{"compound": "orthorhombic MoNbTa4", "space_group": "Amm2, No. 38", "method": "PET-OMAD-S (machine-learned potential)", "bulk modulus [GPa]": 180}
{"compound": "Al3Zn", "system": "(110) thin film, thickness ≈ 8 Å, indexed as {100} in the underlying cubic cell, Ga substituted for the outermost Al", "method": "DFT (PBEsol)", "DOS within ~0.2 eV of EF [states/eV per atom]": 0.467}
{"compound": "BeHgS₂", "space_group": "I4̄2d", "system": "silver atom occupying a beryllium lattice site, 1 of 8 replaced", "method": "DFT (PBEsol)", "remark": "doubtful", "total spin moment per cell [μ_B]": 0.302, "largest on-site spin moment [μ_B]": 0.052}
{"compound": "monoclinic TlKO(010) surface", "space_group": "C2/m, No. 12", "system": "slab thickness = 5.4 Å", "method": "DFT (PBEsol)", "surface formation energy [J/m^2]": 0.4}
{"compound": "tetragonal CuCo2Ti", "space_group": "P4/mmm, No. 123", "system": "neutral Co_Ti, 32-atom supercell, elemental reference states", "method": "DFT (r2SCAN)", "remark": "doubtful", "ΔEf [eV]": 1.3}
{"compound": "Zr5C4", "space_group": "R-3m", "system": "(10-11) surface, 11.5 Å film", "method": "hybrid DFT (HSE06)", "remark": "doubtful: it includes the strain energy of another functional's geometry", "surface formation energy [J/m^2]": 3.3}
{"compound": "Re2SSeTe2", "system": "two-dimensional crystal", "method": "DFT (r2SCAN)", "unit-cell edge length a [Å]": 6.801, "length of lattice vector b [Å]": 7.015, "height difference Δz between the highest and lowest atoms [Å]": 3.440}
{"compound": "rhombohedral AlYCO(11-20) surface", "space_group": "R-3m, No. 166", "system": "slab thickness = 6.9 Å", "method": "DFT (r2SCAN)", "electron affinity χ [eV]": 1.8}